Simulation summary

With HSE, we obtain for In substituting for Zn (site 1 of 2) in Zn2GeO4 (space group R-3) (1 in 12) a calculated maximum bandgap in the neighbourhood of the Fermi energy of 3.574 eV and a calculated energy of the lowest unoccupied state relative to the highest occupied state of 0.000 eV. Experimentally, undoped Zn2GeO4 (R-3) has a band gap of 4.68 eV. With HSE, we obtain for YSc5InN7 (space group Cm) a calculated maximum bandgap in the neighbourhood of the Fermi energy of 1.586 eV and a calculated energy of the lowest unoccupied state relative to the highest occupied state of 1.586 eV. Calculations on the P(O) defect in BaLu2O4 (space group I41/amd) (sublattice concentration 1/16) with HSE yield a calculated maximum bandgap in the neighbourhood of the Fermi energy of 1.718 eV, a calculated energy of the lowest unoccupied state relative to the highest occupied state of 1.335 eV and a total spin magnetic moment of the cell of 1 Bohr magnetons. Calculations on the Y(Ca) defect in calcium orthostannate (space group Pbam) (sublattice concentration 1/8) with HSE yield a calculated maximum bandgap in the neighbourhood of the Fermi energy of 3.973 eV and a calculated energy of the lowest unoccupied state relative to the highest occupied state of 0.000 eV. Measurements on undoped Ca2SnO4 (Pbam) find a band gap of 5.05 eV. Calculations on ordered Cd0.4Zn0.6S (space group Cm) with r2SCAN+D4 yield a calculated maximum bandgap in the neighbourhood of the Fermi energy of 2.089 eV and a calculated energy of the lowest unoccupied state relative to the highest occupied state of 2.089 eV. With TPSSh, we obtain for Ge substituting for Si in BaSiO3 (space group P212121) (25% Ge) a calculated maximum bandgap in the neighbourhood of the Fermi energy of 5.493 eV and a calculated energy of the lowest unoccupied state relative to the highest occupied state of 5.493 eV. Calculations on the Cl(O) defect (site 2 of 5) in LuScHfO5 (space group Cmc21) (sublattice concentration 1/20) with optPBE-vdW yield a calculated maximum bandgap in the neighbourhood of the Fermi energy of 2.356 eV and a calculated energy of the lowest unoccupied state relative to the highest occupied state of 0.720 eV. With HSE, we obtain for the Pb(Bi) defect in ScBi2AlO6 (space group P21/c) (sublattice concentration 1/8) a calculated maximum bandgap in the neighbourhood of the Fermi energy of 2.574 eV, a calculated energy of the lowest unoccupied state relative to the highest occupied state of 0.931 eV, a total spin magnetic moment of the cell of 1 Bohr magnetons and a max. atomic spin moment ms of 0.187 Bohr magnetons. Calculations on the Ga(Cd) defect in MgCdZn4S6 (space group R3) (sublattice concentration 1/4) with HSE (remark: doubtful: the cell isn't fully relaxed) yield a calculated maximum bandgap in the neighbourhood of the Fermi energy of 2.463 eV, a calculated energy of the lowest unoccupied state relative to the highest occupied state of 0.391 eV, a total spin magnetic moment of the cell of 1 Bohr magnetons and a max. atomic spin moment ms of 0.277 Bohr magnetons. With HSE, we obtain for the Sb(Bi) defect (site 1 of 2) in SiBi4Te7 (space group P-3m1) (sublattice concentration 1/16) a calculated maximum bandgap in the neighbourhood of the Fermi energy of 0.906 eV and a calculated energy of the lowest unoccupied state relative to the highest occupied state of 0.906 eV. Calculations on the Cl(S) defect (site 4 of 4) in W2SnS4Se2 (space group P1) (sublattice concentration 1/16) with HSE yield a calculated maximum bandgap in the neighbourhood of the Fermi energy of 0.452 eV and a calculated energy of the lowest unoccupied state relative to the highest occupied state of 0.000 eV. Calculations on Rb2PdCl4F2 (space group C2/m) with HSE yield a calculated maximum bandgap in the neighbourhood of the Fermi energy of 2.442 eV and a calculated energy of the lowest unoccupied state relative to the highest occupied state of 2.442 eV.